We ran ωB97M-V/SMD//B3LYP-D4 on the third intermediate in the aqueous cleavage of the Si-O bond of SiF3-OSO2OH (a cluster model of SiO2 in sulfuric acid) by acid hydrolysis with H3O⁺ (3 further explicit waters, etchant at 1 mol/L, associative path; at this point: adduct) and found that its Si-O Wiberg bond order (bond to the leaving group) is 0.44, its intrinsic atomic orbital charge on the central Si is 2.04 e and its intrinsic atomic orbital charge on the leaving O is -0.93 e.
We ran ωB97M-V/SMD//B3LYP-D4 on the first transition state in the aqueous cleavage of the Si-O bond of SiF3-OSiH3 (a cluster model of SiO2) by HF (3 further explicit waters, etchant at 1 mol/L, associative path; at this point: Si-F forms and 2 H transfers) and found that its Si-O Wiberg bond order (bond to the leaving group) is 0.79, its intrinsic atomic orbital charge on the central Si is 2.10 e, its intrinsic atomic orbital charge on the leaving O is -1.02 e and its Si-F Wiberg bond order (forming bond) is 0.14.
We ran ωB97M-V/SMD//B3LYP-D4 on TS2 for cleavage of the Si–O bond of the SiO2 model cluster Si(OSiH3)(OH)2-OSiH3 by HF in water (3 further explicit waters, etchant at 1 mol/L, associative path; at this point: H transfer) and found that its Si-O Wiberg bond order (bond to the leaving group) is 0.45, its intrinsic atomic orbital charge on the central Si is 1.91 e and its intrinsic atomic orbital charge on the leaving O is -0.92 e.
We ran ωB97M-V/SMD//B3LYP-D4 on the first transition state for Si-O bond breaking in aqueous etching of SiO2 (cluster model SiF3-OSiH3, H2O attack assisted by H2SO4) (3 further explicit waters, etchant at 1 mol/L, its parts already together, associative path; at this point: Si-O forms) and found that its Si-O Wiberg bond order (bond to the leaving group) is 0.77, its intrinsic atomic orbital charge on the central Si is 2.08 e, its intrinsic atomic orbital charge on the leaving O is -1.02 e and its Si-O Wiberg bond order (forming bond) is 0.22.
We ran ωB97M-V/SMD//B3LYP-D4 on the third intermediate in the aqueous cleavage of the Si-O bond of SiF3-OSi(NH2)3 (a cluster model of silicon oxynitride) by HF2⁻ (3 further explicit waters, etchant at 1 mol/L, associative path; at this point: adduct) and found that its Si-O Wiberg bond order (bond to the leaving group) is 0.56, its intrinsic atomic orbital charge on the central Si is 1.97 e and its intrinsic atomic orbital charge on the leaving O is -1.03 e.
When the first TS in the Si-O bond-breaking reaction of HF2⁻(aq) with the SiO2 model cluster Si(OSiH3)3-OSiH3 (3 further explicit waters, etchant at 1 mol/L, associative path; at this point: Si-F forms) is calculated with ωB97M-V/SMD//B3LYP-D4, the Si-O Wiberg bond order (bond to the leaving group) is 0.70, the intrinsic atomic orbital charge on the central Si is 1.90 e, the intrinsic atomic orbital charge on the leaving O is -1.01 e and the Si-F Wiberg bond order (forming bond) is 0.20.
We ran ωB97M-V/SMD//B3LYP-D4 on the intermediate in the aqueous cleavage of the Si-O bond of Si(OSiH3)3-OH (a cluster model of SiO2) by H3PO4 with H3O⁺ (3 further explicit waters, etchant at 1 mol/L, its parts already together, associative path; at this point: adduct) and found that its Si-O Wiberg bond order (bond to the leaving group) is 0.35, its intrinsic atomic orbital charge on the central Si is 1.88 e and its intrinsic atomic orbital charge on the leaving O is -0.69 e.
When the transition state in the aqueous cleavage of the Si-O bond of Si(CH3)3-OSiH3 (a cluster model of a low-k organosilicate) by H2PO4⁻ (3 further explicit waters, etchant at 1 mol/L, direct path with no adduct; at this point: Si-O forms and Si-O breaks) is calculated with ωB97M-V/SMD//B3LYP-D4, the Si-O Wiberg bond order (bond to the leaving group) is 0.15, the intrinsic atomic orbital charge on the central Si is 1.52 e, the intrinsic atomic orbital charge on the leaving O is -1.08 e and the Si-O Wiberg bond order (forming bond) is 0.53.
When the second intermediate in the aqueous cleavage of the Si-O bond of Si(OSiH3)2F-OSiH3 (a cluster model of SiO2) by F⁻ (3 further explicit waters, etchant at 1 mol/L, associative path; at this point: adduct) is calculated with ωB97M-V/SMD//B3LYP-D4, the Si-O Wiberg bond order (bond to the leaving group) is 0.58, the intrinsic atomic orbital charge on the central Si is 1.89 e and the intrinsic atomic orbital charge on the leaving O is -1.02 e.
When the third transition state in the aqueous cleavage of the Si-O bond of Si(OH)-O at a corner of the prism Si6O9, on the edge between its two triangles, whose other corners bear H (a cluster model of SiO2) by HF (3 further explicit waters, etchant at 1 mol/L, associative path; at this point: Si-O breaks) is calculated with ωB97M-V/SMD//B3LYP-D4, the Si-O Wiberg bond order (bond to the leaving group) is 0.27, the intrinsic atomic orbital charge on the central Si is 1.94 e and the intrinsic atomic orbital charge on the leaving O is -0.86 e.
When the first transition state for Si-O bond breaking in aqueous etching of SiO2 (cluster model Si(OH)F2-OSi(OH)3, H2O attack assisted by H3PO4) (3 further explicit waters, etchant at 1 mol/L, associative path; at this point: Si-O forms) is calculated with ωB97M-V/SMD//B3LYP-D4, the Si-O Wiberg bond order (bond to the leaving group) is 0.71, the intrinsic atomic orbital charge on the central Si is 2.01 e, the intrinsic atomic orbital charge on the leaving O is -1.02 e and the Si-O Wiberg bond order (forming bond) is 0.25.
We ran ωB97M-V/SMD//B3LYP-D4 on the fourth transition state in the aqueous cleavage of the Si-O bond of Si(OH)2-O in the ring Si(OH)2O(Si(OH)2O)3 (a cluster model of SiO2) by water (3 further explicit waters, in pure water, associative path; at this point: Si-O breaks) and found that its Si-O Wiberg bond order (bond to the leaving group) is 0.23, its intrinsic atomic orbital charge on the central Si is 1.91 e and its intrinsic atomic orbital charge on the leaving O is -0.86 e.